{"compound": "pristine α-Al2O3(0001)", "system": "surface Al atom (bonded to 3 O, and to Cl of the adsorbate; 0.3 Å above the adsorbate-free surface's top heavy atom; one of 3 alike) beside intact adsorbed NbCl5, adsorbed at an areal density of 0.73/nm²", "method": "r2SCAN ΔSCF on r2SCAN+rVV10 geometries", "remark": "its lab check passed, but had no case like this; at best metastable, as a reacted form is lower", "ΔBE(Al 2p3/2) vs. the substrate peak [eV]": 0.19, "ΔBE_initial(Al 2p3/2) vs. substrate peak [eV]": 0.04, "Al 2p3/2 core-level shift from the substrate line (final-state part only) [eV]": 0.15}